orthorhombic HfTi<sub>2</sub>Pt<sub>4</sub>Sb<sub>4</sub> (Aem2, no. 39) by PET-OMat-S (machine-learned potential) -> bulk modulus 114 GPa
rhombohedral CdSc<sub>2</sub>SnO<sub>6</sub> (R3, no. 146), -0.5% uniaxial strain along [0001] by AM05 -> calculated smallest direct gap 2.703 eV
trigonal SrCa<sub>2</sub>Te<sub>3</sub> (P-3m1, no. 164) by HSE12s -> onset of strong absorption (10 per μm) 3.444 eV, reflectance at 589 nm 18.87 %, refractive index at 589 nm 2.536, extinction coefficient at 589 nm 0.000, refractive index at 193 nm 1.974, extinction coefficient at 193 nm 2.030
TaMnRhPt (Pmmm), spins parallel by rMS-RPBEl (remark: doubtful) -> volume 14.6 Å³/atom